crystal & space group & case & measured & functional & result \\
\hline
hexagonal SrGa2P2 & P63/mmc & - & - & DFT-r2SCAN & volume 22.4 Å³/atom \\
tetragonal ZnIn2GeN4 & I-4 & - & - & r2SCAN+rVV10, at 300 K with vibrations & volume at 300 K with vibrations by r2SCAN 13.32 Å³ per atom \\
orthorhombic Te2SeO7 & Pmn21 & - & - & DFT-r2SCAN & shear modulus 18 GPa; Young's modulus 45 GPa \\
Sn4O7 & P2/m & - & - & DFT-r2SCAN & magnetic moment 0.00 μB/atom \\
AlB2-type titanium diboride & P6/mmm & - & - & DFT-r2SCAN & resistivity at 300 K of a square wire 8 nm wide in r2SCAN 30.1 μΩ cm \\
orthorhombic LiNi3 & Imm2 & - & - & DFT-r2SCAN & density 7.21 g/cm³; energy above competing phases 13 meV/atom; cohesive energy 3.87 eV/atom; states at Fermi level 0.65 per eV per atom \\
monoclinic InSbSe & P2/m & wavelength: 980, thickness: 1000, diameter: 20, bias: 1, gap: HSE06, bands: hse06 & - & a photodiode's simulation (drift-diffusion, with HSE06's gap and carriers and r2SCAN+rVV10's spectrum) & photodiode bandwidth 8.58 GHz; quantum efficiency at 980 nm 97 %; bandwidth-efficiency product 8.30 GHz; saturation current density 608.7 A/cm² \\
trigonal YCdSbTe & P3m1 & - & - & DFT-HSE06 & theoretical band gap 1.11 eV \\
Y2Cu3Zn14 & R-3m & - & - & DFT-r2SCAN & formation energy -0.30 eV/atom \\
orthorhombic TiWN3 & Imm2 & - & - & DFT-r2SCAN & formation energy -0.97 eV/atom \\
orthorhombic Zn2AuInTe4 & Pmn21 & - & - & strained cells' levels (r2SCAN, without spin-orbit coupling) & holes' deformation potential 2.4 eV \\
NiCoO3 & P-1 & - & - & r2SCAN+U & volume 9.1 Å³/atom \\
monoclinic LaLuV2O6 & P21 & - & - & r2SCAN+U & formation energy -3.23 eV/atom \\
KVMo2Se6 & P-62m & - & - & DFT-r2SCAN & formation energy -0.92 eV/atom \\
rhombohedral Zr8Tc(11-23) slab & R-3 & - & - & DFT-r2SCAN & work function 3.43 eV \\
Na3PO4 & R3c & - & Na3PO4 (P-421c): formation enthalpy -1925 kJ/mol (298 K) & DFT-r2SCAN & formation energy -2.34 eV/atom \\
tetragonal La5AuTe4 & I4/mmm & - & - & DFT-r2SCAN & magnetic moment 0.00 μB/atom \\
trigonal Al3Se4 & P-3m1 & - & - & r2SCAN+rVV10 & density 4.26 g/cm³; energy above competing phases 133 meV/atom; cohesive energy 3.96 eV/atom; states at Fermi level 0.17 per eV per atom \\
Ti7Ta5C9 & Cm & - & - & DFT-r2SCAN & formation energy -0.89 eV/atom \\
TaW2B & Cmcm & (170) surface & - & DFT-PBEsol & work function 4.84 eV \\
tetragonal Li2BaGeSe4 & I-42m & - & - & r2SCAN+rVV10 & shear modulus 20 GPa; Young's modulus 51 GPa \\
rhombohedral CoAlO3 & R3c & - & - & DFT-r2SCAN & density 5.24 g/cm³; energy above competing phases 12 meV/atom; cohesive energy 5.67 eV/atom \\
orthorhombic Sr2Pb & Pnma & - & - & DFT-r2SCAN & density 5.41 g/cm³; energy above competing phases -77 meV/atom; cohesive energy 2.85 eV/atom \\
hexagonal LiTiB4 & P6/mmm & - & - & DFT-r2SCAN & shear modulus 122 GPa; Young's modulus 286 GPa \\
monoclinic Ba2WO4(O2) & P21/c & - & - & r2SCAN+rVV10 & formation energy -2.59 eV/atom \\
monoclinic Sc3AsSe & P21/m & - & - & DFT-r2SCAN & root-mean-square Fermi velocity 2.69 10⁵ m/s; plasma frequency along a 2.40 eV; plasma frequency along b 1.80 eV; plasma frequency along c 2.18 eV \\
monoclinic gadolinium metaborate & C2/m & - & - & DFT-HSE06 & theoretical least direct gap 7.51 eV \\
orthorhombic Ti5Ge2N8 & Cmmm & - & - & DFT-r2SCAN & width of the hyperbolic range of photon energy 0.15 eV; chroma C* 10; lightness L* 62; redness a* 8; yellowness b* 7; least plasma energy over polarisations 1.89 eV \\
beta-antimony dioxide & - & - & SbO2 (cervantite, Pna21): density 6.5 g/cm³; SbO2 (phase not stated): cohesive energy 4.1853 eV per atom (0 K) & r2SCAN+rVV10 & density 6.72 g/cm³; energy above competing phases -92 meV/atom; cohesive energy 4.40 eV/atom \\
Hf3MoAl2 & P-3m1 & (10-11) surface & - & DFT-r2SCAN & surface energy 2.40 J/m2 \\
cubic CoAsTe & P213 & - & - & DFT-r2SCAN & magnetic moment 0.00 μB/atom \\
monoclinic CaDyTiNbO4N2 & Pc & - & - & r2SCAN with the gap of HSE06, with independent particles & film's extinction coefficient k at 193 nm 1.25; film's refractive index n at 193 nm 2.06 \\